formula  symmetry  system  functional  remark  work function [eV]
WAl (001) surface  Fd-3m, No. 227  10.9 Å slab  DFT (r2SCAN)  -  4.04
Pt3S2Se4  -  Se-site Cl (site 1 of 2) in a sheet, substituted fraction x = 1/12  DFT (LDA)  doubtful  5.15
Hf3NbCN2 (100) surface  I4mm, No. 107  4.5 Å slab  DFT (r2SCAN)  -  2.87
ordered CoNiGe0.5Si1.5 (110) surface  Fmm2, No. 42  8.8 Å slab  DFT (r2SCAN)  doubtful  4.85
AgZnGa (11-20) surface  P3m1, No. 156  5.8 Å slab  DFT (PBEsol)  doubtful  4.14
CaY2Zn2  -  (100) slab, around 12 Å in thickness, indices relative to the ordered structure's axes  DFT (r2SCAN)  -  3.56
ScRuIn  -  (10-10) film, about 11 Å thick (on the ordered crystal's own axes), with Si for the outermost In  DFT (PBEsol)  -  4.21
BaCu8P4 (100) surface  P-1, No. 2  10.1 Å slab  hybrid DFT (HSE06)  -  4.81
CaZn3Ga  I4mm  (100) surface, 6.3 Å film  WC  -  3.37
Ba3Sr4 (101) surface  I4/mmm, No. 139  4.7 Å slab  DFT (PBEsol)  doubtful  2.43
MnFe2Pt (100) surface  I4/mmm, No. 139  5.4 Å slab  DFT (PBEsol)  not the ground state  4.50
CoPt2Cu2 (11-20) surface  R3m, No. 160  6.7 Å slab  DFT (PBEsol)  -  4.82
La3Zn2Al (110) surface  P4/mmm, No. 123  10.4 Å slab  optB88-vdW  -  3.08
CaLaCuGa  F-43m  (110) surface, 5.1 Å film  DFT (PBEsol)  -  3.07
CaZnSn (10-10) surface  P63mc, No. 186  12.0 Å slab  hybrid DFT (HSE06)  -  4.14
Au3Ag4 (001) surface  C2/m, No. 12  12.5 Å slab  r²SCAN+rVV10  -  4.49
V2AlC (11-20) surface  R3m, No. 160  4.3 Å slab  DFT (PBEsol)  -  4.16
Sc2TeS  R3m  (11-20) surface, 7.5 Å film  hybrid DFT (HSE06)  doubtful  3.43
Ti6WIr5  Cmmm  (010) surface, 19.3 Å film  hybrid DFT (HSE06)  -  4.65
RuPt  P-6m2  (11-20) surface, 8.2 Å film  WC  -  5.12
FrCuAs (010) surface  C2/m, No. 12  8.3 Å slab  r²SCAN+D3(BJ)-ATM+SOC  -  3.81
HfSTe  P21/m, No. 11  atomically thin sheet, 1L  DFT (LDA)  doubtful  5.16
Ir2NiCu2Al5 (010) surface  Amm2, No. 38  8.3 Å slab  DFT (PBEsol)  -  4.78
Au3SnSb2 (100) surface  I4/mmm, No. 139  6.0 Å slab  hybrid DFT (HSE06)  -  4.58
Rh4NiIn5  P4/mmm  (110) surface, 8.8 Å film  DFT (PBEsol)  -  4.63
MgSc2Ni (110) surface  P4/mmm, No. 123  6.8 Å slab  hybrid DFT (HSE06)  -  3.37
HfRuPdGa  I-4m2  (100) surface, 4.2 Å film  optB88-vdW  -  4.23
LiInF3  -  (001) film, about 13 Å thick (on the ordered crystal's own axes), with Tl for the outermost In  DFT (PBEsol)  -  6.31
CrNi2  I4/mmm  (001) surface, 21.3 Å film  DFT (PBEsol)  -  4.58
NiCu2Al2 (010) surface  Cm, No. 8  7.1 Å slab  hybrid DFT (HSE06)  -  4.40
PtAu4Ag4 (110) surface  I4/mmm, No. 139  12.1 Å slab  hybrid DFT (HSE06)  doubtful  4.64
CaAg4P2 (001) surface  P42/mnm, No. 136  10.2 Å slab  optB88-vdW  -  4.41